First-principles data

An H atom (neighbours Zn at 1.64 Å (which has 4 O), In at 2.00 Å (4 O); nearest O at 2.63 and 2.73 Å) at an O vacancy holding one H (charge -1; as H on metal; the missing O was bonded to 1 In, 1 Ga and 1 Zn; nearest metals Ga at 1.6 Å, Zn at 1.7 Å, In at 2.5 Å, Zn at 3.2 Å and Ga at 3.2 Å) in a-In–Ga–Zn–O with cation ratio In:Ga:Zn = 1:2:1 was studied in HSE06 on r²SCAN geometries (remark: such values missed their lab check, which had only other elements; a learned potential made the glass; metals trap two of the electrons, and in HSE06 such forms are almost never as stable as charge +1), where its nuclear quadrupole coupling constant C_Q of ²H equals 0.049 MHz and its quadrupolar asymmetry parameter ηQ equals 0.60.
An H atom (of a hydroxyl; nearest O at 0.969 and 2.46 Å; its O has Ga at 2.02 Å (which has 5 O), Ga at 2.04 Å (6 O), Ga at 2.23 Å (5 O)) at interstitial H (charge -1; as a hydroxyl; nearest metals Ga at 2.4 Å, Ga at 2.5 Å, In at 2.6 Å, Ga at 2.7 Å and In at 2.9 Å) in amorphous In-Ga-Zn oxide (In:Ga:Zn = 2:3:1) was studied in HSE06 on r²SCAN geometries (remark: such values missed their lab check, which had only other elements; a learned potential made the glass; it may ionize in a larger cell; metals trap two of the electrons, and in HSE06 such forms are almost never as stable as charge +1), where its nuclear quadrupole coupling constant C_Q of ²H equals 0.288 MHz and its quadrupolar asymmetry parameter ηQ equals 0.08.
Within DFT-r2SCAN, an H atom (neighbours Zn at 1.70 Å (which has 4 O), Zn at 1.82 Å (5 O); nearest O at 2.56 and 2.63 Å) at interstitial H (charge -1; as H on metal; nearest metals Zn at 1.7 Å, Zn at 1.8 Å, Ga at 3.1 Å, Zn at 3.1 Å and Ga at 3.2 Å) in a-In–Ga–Zn–O with cation ratio In:Ga:Zn = 3:2:1 (remark: such values missed their lab check, which had only other elements; a learned potential made the glass; usually not the lowest form at this charge) is found to have a nuclear quadrupole coupling constant C_Q of ²H of 0.059 MHz and a quadrupolar asymmetry parameter ηQ of 0.13.
Within LAK on r²SCAN geometries, an H atom (neighbours Ga at 1.54 Å (which has 4 O), In at 2.12 Å (4 O); nearest O at 2.13 and 2.60 Å) at an O vacancy with two H 3.5 and 4.1 Å away (charge 0; as two H on metals; the missing O was bonded to 1 In and 2 Ga; the metals nearest to the vacant site are Ga at 2.0 Å, In at 2.0 Å, Ga at 2.3 Å, In at 3.0 Å and In at 3.5 Å) in amorphous In-Ga oxide (In:Ga = 1:2) (remark: such values missed their lab check, which had only other elements; a learned potential made the glass) is found to have a nuclear quadrupole coupling constant C_Q of ²H of 0.087 MHz and a quadrupolar asymmetry parameter ηQ of 0.17.
An H atom (neighbours In at 2.10 Å (which has 4 O), In at 2.16 Å (5 O), In at 2.26 Å (5 O); nearest O at 2.72 and 2.91 Å) at an O vacancy holding two H (charge +2; as one H on metal and a hydroxyl; the missing O was bonded to 4 In; nearest metals In at 2.2 Å, In at 2.2 Å, In at 2.2 Å, In at 2.7 Å and In at 3.8 Å) in amorphous In-Ga-O with In:Ga = 3:1 was studied in LAK on r²SCAN geometries (remark: such values missed their lab check, which had only other elements; a learned potential made the glass), where its nuclear quadrupole coupling constant C_Q of ²H equals -0.022 MHz and its quadrupolar asymmetry parameter ηQ equals 0.88.
An H atom (of a hydroxyl; nearest O at 1.005 and 1.66 Å; its O has Zn at 2.04 Å (which has 4 O), Zn at 2.05 Å (4 O), In at 2.21 Å (6 O)) at interstitial H (charge +1; as a hydroxyl; nearest metals Zn at 2.3 Å, Zn at 2.4 Å, In at 2.7 Å, Zn at 2.9 Å and Zn at 3.2 Å) in amorphous In-Zn-O with In:Zn = 1:3 was studied in HSE06 on r²SCAN geometries (remark: such values missed their lab check, which had only other elements; a learned potential made the glass; includes a lasting rearrangement of the glass), where its nuclear quadrupole coupling constant C_Q of ²H equals 0.186 MHz and its quadrupolar asymmetry parameter ηQ equals 0.03.
Within LAK on r²SCAN geometries, an H atom (of a hydroxyl; nearest O at 1.016 and 1.54 Å; its O has Ga at 1.81 Å (which has 4 O), Ga at 1.90 Å (4 O)) at interstitial H (charge -1; as a hydroxyl; nearest metals Ga at 2.4 Å, Ga at 2.6 Å, Ga at 2.6 Å, In at 2.7 Å and In at 3.4 Å) in amorphous In-Ga-O with In:Ga = 1:1 (remark: such values missed their lab check, which had only other elements; a learned potential made the glass; metals trap two of the electrons, and in HSE06 such forms are almost never as stable as charge +1) is found to have a nuclear quadrupole coupling constant C_Q of ²H of 0.151 MHz and a quadrupolar asymmetry parameter ηQ of 0.17.
An H atom (neighbours Zn at 1.73 Å (which has 3 O), Zn at 1.77 Å (3 O); nearest O at 2.54 and 2.66 Å) at an O vacancy holding one H (charge -1; as H on metal; the missing O was bonded to 1 In and 2 Zn; nearest metals Zn at 1.7 Å, In at 1.9 Å, Zn at 2.0 Å, Zn at 3.1 Å and Zn at 3.4 Å) in amorphous In-Zn-O with In:Zn = 1:1 was studied in DFT-r2SCAN (remark: such values missed their lab check, which had only other elements; a learned potential made the glass; it may ionize in a larger cell; metals trap two of the electrons, and in HSE06 such forms are almost never as stable as charge +1), where its nuclear quadrupole coupling constant C_Q of ²H equals 0.046 MHz and its quadrupolar asymmetry parameter ηQ equals 0.40.